DFT results

1. BiSb3Te6 (No. 166), F_Te defect, Wyckoff position 18h (0.16, 0.84, 0.12), at the chemical potential limit most favourable to the defect: r²SCAN+rVV10 with HSE06 band edges (remark: further charges may be stable) formation energy (charge +1, Fermi level at VBM) 1.22 eV, formation energy (charge 0, Fermi level at VBM) 1.57 eV, formation energy (charge -1, Fermi level at VBM) 1.80 eV
2. WSrBa2O6 (No. 12), La_Sr defect, Δμ at the growth limit of lowest defect ΔH_f: r²SCAN with HSE06 band edges (remark: further charges may be stable) formation energy (charge +1, Fermi level at VBM) -3.70 eV, formation energy (charge 0, Fermi level at VBM) 0.22 eV
3. Sr3AlP3 (Cmce), Si on Al's site, in the growth that favours it most: r²SCAN+rVV10 with HSE06 band edges (remark: further charges may be stable) formation energy (charge +1, Fermi level at VBM) -0.71 eV, formation energy (charge 0, Fermi level at VBM) 1.05 eV
4. MoDyO4Cl (No. 12), V_Cl defect, Δμ at the growth limit of lowest defect ΔH_f: r²SCAN with HSE06 band edges (remark: further charges may be stable) formation energy (charge +1, Fermi level at VBM) -1.97 eV, formation energy (charge 0, Fermi level at VBM) 0.54 eV